Computed values

polar orthorhombic (Pca21) ZrO2 with uncompensated vacancies on 1.56% of the O sites, clamped to the polar phase's (001) plane at -2% biaxial strain, in its own lowest orientation, Zr32O63 cell by PBEsol (remark: not checked against measurements) -> shortest edge of the pseudocubic cell 4.950 Å, middle edge of the pseudocubic cell 5.150 Å, longest edge of the pseudocubic cell 5.271 Å
antipolar orthorhombic (Pbca) HfO2 with Y on 6.25% of the cation sites and compensating vacancies on 1.56% of the O sites, clamped to the polar phase's (111) plane at -1% biaxial strain, in its own lowest orientation, one quasi-random Hf30Y2O63 cell by LDA (remark: not checked against measurements) -> shortest edge of the pseudocubic cell 4.973 Å, middle edge of the pseudocubic cell 5.007 Å, longest edge of the pseudocubic cell 5.160 Å